{"compound": "InSb (F-43m) with O on 6.25% of the Sb sites (9.0×10²⁰ cm⁻³)", "system": "periodic array of neutral dopants, at the undoped r2SCAN+rVV10 lattice, site symmetry -43m", "method": "r2SCAN", "remark": "not checked against measurements", "⟨d_NN⟩ around O [Å]": 2.342, "displacement Δr of O relative to the host lattice site [Å]": 0.00, "average first-nearest-neighbor (1NN) distance at the host site prior to substitution [Å]": 2.824}